N2 on unpassivated In0.5Ga0.5As(110), coverage 0.69 per nm², intact
functional: r²SCAN+rVV10
remark: the alloy is an ordered stand-in
deformation energy of the substrate: 0.00 eV
adsorbate preparation energy: 0.00 eV
adsorbate-surface interaction energy relative to the deformed fragments: -0.19 eV
nonlocal dispersion contribution to the adsorption energy: -0.09 eV
ZPE change on adsorption: 0.02 eV
ω_max of the adsorbate (harmonic): 2422 cm⁻¹

HfO2 in Pca21, C on O's site next to Si on Hf's site, charge -2, at a 4-fold site of O, C1 symmetry, atom: the defect's C, with 1 Si, 3 Hf and 3 O as neighbours
functional: r2SCAN
on-site IFC along the stiffest principal axis (rest of the lattice fixed): 27.8 eV/Å²
intermediate principal value of the onsite force-constant tensor Φii (all other atoms clamped): 17.2 eV/Å²
on-site force constant along the softest direction (all other atoms fixed): 13.4 eV/Å²

wurtzite GaN in P63mc, Mg on Ga's site next to a vacancy of Ga, net spin 2 μB at charge -2 and 1 μB at charge -3
functional: DD-r²SCAN
remark: the pair isn't bound at some charges; such values missed their lab check
Franck–Condon energy EFC in final charge state -2, from the ground-state geometry of initial charge state -3: 0.61 eV
HR factor, q = -2, starting at the q = -3 geometry: 14
effective phonon frequency ħΩ for charge state -2 in the -2/-3 configuration coordinate diagram: 36 meV
Franck–Condon energy EFC in final charge state -3, from the ground-state geometry of initial charge state -2: 0.67 eV
HR factor, q = -3, starting at the q = -2 geometry: 15
effective phonon frequency ħΩ for charge state -3 in the -2/-3 configuration coordinate diagram: 39 meV

aqueous oxidation of the Si-P bond of Si(OH)3-PH2 (a cluster model of phosphorus-doped silicon) by H2O2, 3 further explicit waters, etchant at 1 mol/L, an alternative to the lowest path found, multistep oxidation
functional: ωB97M-V/SMD//B3LYP-D4
remark: this method missed its lab check; probably too high, as this functional overestimates saddles with a long O-O bond
Gibbs free energy barrier at 25 °C (largest rise from the reactants or any preceding minimum): 120.5 kJ mol⁻¹

Al2O3-on-GaN heterostructure with (0001) substrate orientation, Ga atom (bonded to 3 N at 1.88 to 1.89 Å; 2.4 Å from the defect's centre; 1.2 Å into the GaN from the interface at the Ga face (0001) of GaN) at an O vacancy (charge +2; 1.1 Å into the amorphous Al2O3 from the interface at the Ga face (0001) of GaN) in a stack
functional: HSE06 ΔSCF
remark: atoms' shifts narrowly missed their lab check; one small model of the interface; the glass has partly ordered; includes a wider rearrangement of the stack
Ga 2p binding energy shift with respect to the same atom without the defect: 1.11 eV

six-coordinate site of α-AlF3(01-12), reaction Al* + 3 F* + 2 Hacnac(g) → Al vacancy + AlF(acnac)2(g) + 2 HF(g) (acnac = 4-iminopent-2-en-2-olate) at a top Al atom (originally bonded to 6 F), 1.92 nm² cell
functional: rev-vdW-DF2//r²SCAN+rVV10
remark: r2SCAN+rVV10 missed its lab check on which materials etch
overall reaction energy, normalised to the number of atoms removed: 4.12 eV

pristine Ge(001)(2×1), band of the rock of CH3 bonded to Si (mixed with the wag of SiH2 bonded to C and Ge; 2 modes per cell) at the reacting site after the step SiH3CH3(g) → SiH2CH3* + H* (at the two atoms of one dimer (bare Ge and bare Ge)), 2.6 nm² cell
functional: r²SCAN+rVV10
remark: the product may have lower forms
intensity-weighted ⟨ν̃_harm⟩: 860 cm⁻¹
harmonic wavenumber after deuteration (H → D): 672 cm⁻¹

amorphous In-Ga-Zn-O (In:Ga:Zn = 5:1:6), O atom (bonded to 1 In and 3 Zn; 2.79 Å from the defect) at interstitial H (charge -1; as H on metal; nearest metals Zn at 1.6 Å, Zn at 1.7 Å, In at 3.1 Å, In at 3.4 Å and Zn at 3.4 Å)
functional: r2SCAN
remark: such values missed their lab check; a learned potential made the glass; usually not the lowest form at this charge; includes a lasting rearrangement of the glass
nuclear quadrupole coupling constant C_Q of ¹⁷O: 3.96 MHz
quadrupole asymmetry parameter η: 0.59

RhCp(cod)/H2O thermal ALD process for Rh on Rh(211), doses: 10 Pa for 2 s then 100 Pa for 10 s, with 5 s purges, cod: 1,5-cyclooctadiene
functional: a mean-field microkinetic model on rev-vdW-DF2 (worse than guessing on published processes)
remark: this model missed its lab check; every site acts as a step edge in the model; the precursor already loosens a ligand as it lands; the model has no sink for the precursor's carbon, so any that stays limits growth; no growth of Rh; that may be false, as this functional puts deposition too far uphill
net areal density of Rh atoms added per cycle at 200 °C: 0.00 atoms/nm²

gaseous WBr6, name: tungsten hexabromide
functional: binary-encounter-Bethe (BEB) theory on G0W0 levels//ωB97X-D3(BJ)
remark: not checked against measurements
electron-impact TICS at 70 eV: 31.5 Å²
electron-impact TICS at 100 eV: 29.3 Å²
electron-impact TICS at 200 eV: 21.8 Å²
electron-impact TICS at 500 eV: 12.2 Å²
electron-impact TICS at 1000 eV: 7.24 Å²

hcp titanium, Cr–vacancy pair moving on the Ti sublattice, path: the lowest for long-range travel within one plane
functional: PBEsol
remark: a rival form or path lies close; this method missed its lab check
migration volume (positive if pressure raises the barrier): 1.0 Å³
rate of change of the diffusion barrier with equibiaxial tensile strain in the (001) plane: -7 meV/%
minimum strain derivative of the migration barrier over orientations, uniaxial stress along [100] (tensile strain positive): -31 meV/%
largest (most positive) strain coefficient of the migration energy among orientations, under uniaxial tension along [100]: 42 meV/%

V_Si near the SiO2/Si0.75Ge0.25(001) interface (Si0.75Ge0.25 strain-relaxed), 1.2 Å into the Si0.75Ge0.25 from interface 1, at a site bonded to 1 Ge + 1 O + 2 Si, Fermi level at the VBM of Si0.75Ge0.25, against Si
functional: HSE06
remark: one site in one model; includes a wider rearrangement of the stack; not checked against measurements
formation energy, charge state +2: 4.00 eV

amorphous In-Ga oxide (In:Ga = 1:2), Ga atom (bonded to 4 O; 3.52 Å from the defect) at an O vacancy holding two H (charge 0; as two H on metals; the missing O was bonded to 2 In and 1 Ga; nearest metals Ga at 1.9 Å, Ga at 2.7 Å, In at 2.9 Å, Ga at 3.2 Å and In at 3.3 Å)
functional: LAK on r²SCAN geometries
remark: such values missed their lab check; a learned potential made the glass
C_Q(⁷¹Ga): 15.6 MHz

Pt(111) (clean surface), C atom (bonded to 3 H and N; one of 2 alike) of intact adsorbed SiMe3(NMe2), coverage 0.94 per nm²
functional: PBEsol ΔSCF on r²SCAN+rVV10 geometries
remark: not checked against measurements
core-level C 1s binding-energy shift (relative to C bonded to 3 H and N in gaseous SiMe3(NMe2), after adding the adsorbate-free surface's work function): -0.42 eV

uncovered Co(0001) surface, reaction Co(C5H5)(CO)* → Co(C5H5)* + CO* (further dissociation; following CoCp(CO)2 → Co(C5H5)(CO)* + CO*; the grafted Co is bonded to four Co of the surface), 0.84 nm² cell
functional: r²SCAN+rVV10
remark: not checked against measurements
energy barrier: 0.31 eV
reverse barrier from an intermediate: 0.42 eV

transfer of one nitrogen atom from N2O* to the surface, leaving NO*, on Ir(111) initially covered with 1.9 Cp rings/nm², 1.61 nm² cell
functional: RPBE//rev-vdW-DF2
remark: the layer rearranges into a lower form than its reference; the layer has a lower arrangement that the search missed; the barrier may be too high, as the path starts above the reactants' lowest state; counts from the reactant's rearranged layer; the top may be too high, as its layer is in a higher form than the reactant's; the reactant is unbound in this method, so this means little
activation energy from the adsorbed reactant: 0.42 eV